With RPBE//rev-vdW-DF2, we obtain for the reaction AlH3(N(CH3)3)* → AlH2(N(CH3)3)* + H* on Ru(0001) precovered with 2.5 acac per nm² (1.59 nm² cell, acac: acetylacetonate) (remark: the clean surface's cell may differ in width; the top lies below the separated reactants or products) a TS energy shift, covered minus clean surface, gas-referenced of 1.11 eV.